4H-CSi, complex formed by a substitutional scandium impurity at the silicon site and a substitutional magnesium impurity at the silicon site (ScSi–MgSi), 4H polytype, charge -1, spin 1, on the hexagonal site of Si and the quasi-cubic site of Si, about C1 symmetry by DD-PBE0 on HSE06 geometries (remark: the ground state is unsure) -> total spin population on the C atoms 1.78 electrons, total spin population on the Mg atoms 0.07 electrons, total spin population on the Sc atoms 0.08 electrons, total spin population on the Si atoms 0.07 electrons